{"compound": "orthorhombic PbAg2SnS4", "space_group": "I222, #23", "system": "lattice fixed to that of CaAg2SnS4", "method": "AM05", "calculated band gap [eV]": 0.28}
{"compound": "triclinic tungsten sulfide tetrabromide", "space_group": "P-1, #2", "system": "at a pressure of 1 GPa", "method": "mTASK", "calculated band gap [eV]": 1.98}